adsorbate-free W (110) facet, O atom (in C11H10Co2O5; bonded to C, and to W of the surface; one of 2 alike) of the adsorbed product of the step CCTBA → CO* + C11H10Co2O5* (CCTBA dissociates at its Co-C bond), at a coverage of 0.88/nm²
functional: r2SCAN ΔSCF on r2SCAN+rVV10 geometries
remark: its lab check passed, but had no case like this; the product may have lower forms
BE(O 1s) relative to the Fermi edge with single-line experimental calibration: 530.77 eV

the reaction Ni(tmeda)(C2H5)Cl* → Ni(tmeda)Cl* + C2H5* on Ni(111), tmeda: tetramethylethylenediamine
functional: harmonic transition-state theory on optB88-vdW//rev-vdW-DF2
remark: the same calculation in rev-vdW-DF2 missed its lab check on barriers; the barrier may be too low, as DFT didn't follow the whole path
log10(kf/s⁻¹) at 200 °C: 10.8
log10(kf/s⁻¹) at 300 °C: 11.1
log10(kf/s⁻¹) at 400 °C: 11.3
lg(k_rev/s⁻¹) at 300 °C, site-normalised, unit coverages: 5.0

gaseous SePhCl⁻, doublet, anion of: chloro(phenyl)selenium
functional: ωB97X-D3(BJ)
Hirshfeld partial charge on selenium: -0.15 e
Hirshfeld group charge of Ph: -0.31 e
Hirshfeld partial charge on chlorine: -0.54 e
spin population (Hirshfeld) of the selenium atom: 0.64
Hirshfeld-partitioned spin population on the C6H5 group: 0.06
spin population (Hirshfeld) of the chlorine atom: 0.30

non-crystalline In–Ga–Zn oxide with [In]:[Ga]:[Zn] = 1:4:1, O atom (bonded to 1 In, 2 Ga and 1 Zn; 3.81 Å from the defect) at an O vacancy (charge 0; the missing O was bonded to 3 Ga; nearest metals Ga at 2.2 Å, Ga at 2.3 Å, Ga at 2.3 Å, Zn at 2.8 Å and Ga at 3.1 Å)
functional: r²SCAN
remark: such values missed their lab check; a learned potential made the glass; includes a lasting rearrangement of the glass
nuclear quadrupole coupling constant C_Q of ¹⁷O: -2.30 MHz
quadrupolar asymmetry: 0.73

bare (110)-oriented Mo, band of the symmetric C-H stretch of CH3 bonded to Si (one mode per cell) at the reacting site after the step SiMe3(NMe2) → SiMe3* + NMe2*, simulation cell of 1.1 nm²
functional: r2SCAN+rVV10
remark: the product may have lower forms
average bond length for the stretching mode: 1.096 Å
bond-parallel Cartesian force constant k∥ between the two bonded atoms: 29.7 eV/Å²

non-crystalline In–Ga–Zn oxide with [In]:[Ga]:[Zn] = 1:1:4, O atom (bonded to 1 In, 1 Ga and 1 Zn; to 1 In, 1 Ga and 2 Zn without the defect; 1.60 Å from the defect) at interstitial H (charge -1; as a hydroxyl; nearest metals Zn at 2.3 Å, Zn at 2.7 Å, Zn at 2.7 Å, Ga at 2.8 Å and In at 2.8 Å)
functional: HSE06 on r2SCAN geometries
remark: such values missed their lab check; a learned potential made the glass; metals trap two of the electrons, and in HSE06 such forms are almost never as stable as charge +1; includes a lasting rearrangement of the glass
nuclear quadrupole coupling constant C_Q of ¹⁷O: 3.26 MHz

amorphous CaMgSi2O6, reaction Mg-O + NH3 → Mg-NH2 + H-O of one molecule with one Mg-O bond, at one 2.1 Å bond picked for a low transition state, with the attacked Mg bonded to 5 O, and the leaving O to 1 Si, 2 Mg and 1 Ca at angles of 94°, 96° and 163° to the bond
functional: r2SCAN+rVV10
remark: barely checked against measurements; a learned potential made the glass; other bonds change too; probably about 0.2 eV too low, to judge by coupled cluster on molecules; the search is unsure in glasses with a metal
reaction barrier measured from the free molecule and the empty glass: 0.81 eV
reaction barrier measured from the molecule's most stable state beside the bond: 1.29 eV

Ru (space group P63/mmc, No. 194), ordered alloy with tungsten at a site fraction x = 1/16 on the ruthenium sublattice, charge-neutral Ru15W cell with P-6m2 symmetry
functional: GGA-PBEsol
average lattice parameter a referred to the host unit cell: 2.699 Å
average c-axis length normalized to the host unit cell: 4.268 Å

diamond cubic Si, manganese at an interstitial site adjacent to a gallium substitutional, charge 0, spin 2, about Cs symmetry, nucleus: Ga with 4 Si at 2.34 to 2.47 Å and 1 Mn at 2.49 Å, part of the defect, 2.49 Å from the atom with the most spin
functional: HSE
net unpaired spin inside the atomic Voronoi polyhedron: 0.041 electrons
atomic s spin population ρs (PAW sphere): -0.005 electrons
p-orbital spin population in the atom's PAW sphere: 0.028 electrons
d-orbital spin population in the atom's PAW sphere: 0.007 electrons

Cr/Ag(111) (single adatom, B step, triangular microfacet)
functional: transition-state theory on PBEsol with r2SCAN+rVV10's prefactor
remark: the same calculation in r2SCAN+rVV10 missed its lab check on barriers
hopping rate per path for step descent at 25 °C: 21000 s⁻¹
hopping rate per path for step descent at 100 °C: 850000 s⁻¹
hopping rate per path for step descent at 250 °C: 5.6e+07 s⁻¹
hopping rate per path for step descent at 400 °C: 5.7e+08 s⁻¹

Ti(NMe2)4 adsorbed on fluorinated β-Ga2O3(010), with 2.9 terminal F and 8.7 bridging F per nm², coverage 0.73 per nm², intact
functional: rev-vdW-DF2//r2SCAN+rVV10
remark: not checked against measurements; the surface is metastable, as it has a lower form
adsorbate binding energy Eb (more negative = stronger binding): -3.05 eV

α-Al2O3, missing oxygen atom adjacent to a magnesium dopant on an aluminum site, total spin moment of 0 μB in the +1 charge state and 1 μB in the 0 charge state
functional: r²SCAN
remark: such values missed their lab check
E_rel (q = +1, from the q = 0 geometry): 1.54 eV
SHR in charge state +1, from the geometry of charge state 0: 25
effective phonon energy at charge +1, +1/0 configuration coordinate: 55 meV
E_rel (q = 0, from the q = +1 geometry): 1.55 eV
SHR in charge state 0, from the geometry of charge state +1: 24
effective phonon energy at charge 0, +1/0 configuration coordinate: 56 meV